| formula | space group | theory | remark | energy of mixing from YSc2InN4 and YAl2InN4 in the C2/m structure [meV/atom] |
|---|---|---|---|---|
| YScAlInN4 | Cm | SCAN | doubtful: it includes the strain energy of another functional's geometry | 38.70 |